Simulation summary

Task: estimate the B2GP-PLYP-D3(BJ)//ωB97X-D3(BJ) result for the gas-phase dissociation IrCp(CO)(SMe2) → IrCp(SMe2) + CO (remark: not checked against measurements; a ground state's spin is unsure).
Answer: energy required to break the bond at T = 0 K 3.12 eV

Q: What does CCSD(T)//ωB97X-D3(BJ) give for the dissociation of CF3CH2OH into OCH2CF3 and H in the gas phase (parent molecule: 2,2,2-trifluoroethanol) (remark: not checked against measurements)?
A: The energy required to break the bond at T = 0 K is 4.55 eV.